Calculated properties

At the r2SCAN meta-GGA level, Na4TaN3 (Ibca) shows an average atomic basin volume of sodium from Bader analysis of 9.2 Å3, an average atomic basin volume of tantalum from Bader analysis of 13.4 Å3 and an average atomic basin volume of nitrogen from Bader analysis of 22.3 Å3.